Calculated properties

compound & symmetry & functional & result \\
\hline
Ca2Sc3Ge2Si2 & P2_1/c, no. 14 & PBE & crystal density 3.56 g/cm³; signed distance to the hull of all other phases (positive above) 29 meV/atom; cohesive energy E_c 4.38 eV atom⁻¹; total density of states (TDOS) at E_F 0.58 per eV per atom \\
Hf5Pt3C & P63/mcm & r2SCAN & crystal density 15.94 g/cm³; cohesive energy E_c 7.30 eV atom⁻¹; total density of states (TDOS) at E_F 0.684 per eV per atom \\
Sb2OSe2 & C2/m, no. 12 & vdW-DF-cx & crystal density 5.98 g/cm³; signed distance to the hull of all other phases (positive above) 10 meV/atom \\
IrTaTe4 & C2/m & HSE06+D3 & volume 24.4 A^3/atom \\
FeWN2 & P6_3/mmc, no. 194 & PBE & formation energy from the elements -0.21 eV atom⁻¹ \\
LiVO2 & P-1, no. 2 & r²SCAN+U & volume 9.1 A^3/atom \\
BeAlF5 & I-4, no. 82 & r2SCAN & theoretical energy band gap 9.35 eV \\
Li2NiIO6 & P1, no. 1 & r²SCAN+U & volume 10.3 A^3/atom \\
LiHfPtIn & F-43m, no. 216 & HSE06 & theoretical minimum vertical gap between the valence and conduction bands 2.29 eV \\
FeNiPdPt & Pmmm & r2SCAN & theoretical energy band gap 0.00 eV \\
MgAl2Se4 & R-3m, no. 166 & an optimally tuned hybrid with spin-orbit coupling & theoretical energy band gap 2.75 eV \\
NbB3 & P6_3/mmc, no. 194 & r2SCAN & theoretical energy band gap 0.00 eV \\